L21 AlMnNi2 was studied in r2SCAN meta-GGA, where its calculated density equals 6.97 g/cm³ and its cohesive energy equals 4.51 eV atom⁻¹.

Within r2SCAN meta-GGA, CrFe2Se4 (P-1) is found to have a calculated density of 5.78 g/cm³ and a cohesive energy of 3.76 eV atom⁻¹.

Gd2S3 (gadolinium(III) sulfide) (P42/nmc) was studied in DFT (PBE), where its calculated density equals 5.89 g/cm³, its decomposition energy ΔEd (compound minus competing phases) equals 44 meV per atom and its cohesive energy equals 5.37 eV atom⁻¹. Measurements on Gd2S3 (phase not stated) find a density of 6.1 g/cm³.

NaMgH3 (Pnma) was studied in r2SCAN meta-GGA, where its calculated density equals 1.52 g/cm³, its decomposition energy ΔEd (compound minus competing phases) equals -16 meV per atom and its cohesive energy equals 2.26 eV atom⁻¹.

Au3AgS2 (R-3m) was studied in vdW-DF3-opt2, where its calculated density equals 9.13 g/cm³.

Within r2SCAN+rVV10, Mg5Cu2F12 (C2/m) is found to have a calculated density of 3.80 g/cm³, a decomposition energy ΔEd (compound minus competing phases) of 52 meV per atom and a cohesive energy of 4.77 eV atom⁻¹.

Within r2SCAN+U, MnFeO2 (P-4m2) is found to have a calculated density of 4.70 g/cm³.

Within r2SCAN meta-GGA, Os4Co3CuO12 (Im-3) is found to have a calculated density of 9.64 g/cm³, a decomposition energy ΔEd (compound minus competing phases) of 208 meV per atom, a cohesive energy of 5.15 eV atom⁻¹ and a DOS(EF) of 0.22 per eV per atom.

Within r2SCAN meta-GGA, Ga (Cmcm) is found to have a calculated density of 6.39 g/cm³, a decomposition energy ΔEd (compound minus competing phases) of 81 meV per atom, a cohesive energy of 2.76 eV atom⁻¹ and a DOS(EF) of 0.31 per eV per atom. Experimentally, Ga (A11, orthorhombic, Cmce) has a density of 5.903 g/cm³ (X-ray). Experimentally, Ga (Cmce) has a cohesive energy of 272 kJ/mol (heat of sublimation).

Within r2SCAN+U, CrFeO3 (R-3) is found to have a calculated density of 5.21 g/cm³. In experiments on CrFeO3 (R-3c), the density is 5 g/cm³.

Within DFT (PBE), HfCu (Pm-3m) is found to have a calculated density of 11.77 g/cm³, a decomposition energy ΔEd (compound minus competing phases) of 78 meV per atom, a cohesive energy of 5.06 eV atom⁻¹ and a DOS(EF) of 1.12 per eV per atom.

LaAgAs2 (P4/nmm) was studied in r2SCAN+rVV10, where its calculated density equals 7.37 g/cm³, its decomposition energy ΔEd (compound minus competing phases) equals 20 meV per atom, its cohesive energy equals 4.32 eV atom⁻¹ and its DOS(EF) equals 0.20 per eV per atom.

CoMnO3(OH) (Pm) was studied in r2SCAN meta-GGA, where its calculated density equals 5.39 g/cm³, its decomposition energy ΔEd (compound minus competing phases) equals 30 meV per atom and its cohesive energy equals 4.64 eV atom⁻¹.

Au5Eu (P6/mmm) was studied in r2SCAN meta-GGA, where its calculated density equals 14.97 g/cm³, its decomposition energy ΔEd (compound minus competing phases) equals 4 meV per atom, its cohesive energy equals 3.69 eV atom⁻¹ and its DOS(EF) equals 0.41 per eV per atom.

Within r2SCAN meta-GGA, monoclinic potassium hexafluoroyttrate is found to have a calculated density of 2.88 g/cm³, a decomposition energy ΔEd (compound minus competing phases) of 22 meV per atom and a cohesive energy of 4.77 eV atom⁻¹.

CePdGe2 (Cmcm) was studied in r2SCAN meta-GGA, where its calculated density equals 7.86 g/cm³, its decomposition energy ΔEd (compound minus competing phases) equals -21 meV per atom, its cohesive energy equals 4.78 eV atom⁻¹ and its DOS(EF) equals 0.50 per eV per atom.